Simulation summary

Calculations on Tm2MgGe2 (No. 127) with PBEsol, harmonic yield a mean force constant of Ge (PBEsol) of 123 N/m.